DFT results

Calculations on Sn$_{2}$GeO$_{6}$ (P321) with r2SCAN meta-GGA yield a net magnetization of 0.00 μ_B/atom.

With r2SCAN meta-GGA, we obtain for Hf$_{3}$Sn$_{2}$O$_{8}$ (P2$_{1}$/c) a net magnetization of 0.00 μ_B/atom.

Calculations on W$_{4}$Si$_{8}$N$_{16}$F (P$\bar{6}$m2) with r2SCAN meta-GGA yield a net magnetization of 0.00 μ_B/atom.

With r2SCAN+rVV10, we obtain for GaZrSe$_{3}$ (P$\bar{3}$m1) a net magnetization of 0.00 μ_B/atom.